Simulation summary

We ran r²SCAN + SOC on YPdGe in Imm2 (r²SCAN meta-GGA geometry, axes labelled b, c, a from longest to shortest) and found that its ρ₀λ product along a (constant mean free path approximation) is 14.3 ×10⁻¹⁶ Ω m², its ρ₀λ product along b (constant mean free path approximation) is 50.2 ×10⁻¹⁶ Ω m², its (ρ₀λ)_c, constant mean free path is 41.5 ×10⁻¹⁶ Ω m² and its ρ×λ figure of merit (constant mean free path, from the isotropic average of the conductivity tensor) is 26.4 ×10⁻¹⁶ Ω m².
We ran DFT-r2SCAN on MoNiP2 in P63/mmc (r²SCAN geometry) and found that its ρ₀λ product along a (constant mean free path approximation) is 21.2 ×10⁻¹⁶ Ω m², its (ρ₀λ)_c, constant mean free path is 20.2 ×10⁻¹⁶ Ω m² and its ρ×λ figure of merit (constant mean free path, from the isotropic average of the conductivity tensor) is 20.9 ×10⁻¹⁶ Ω m².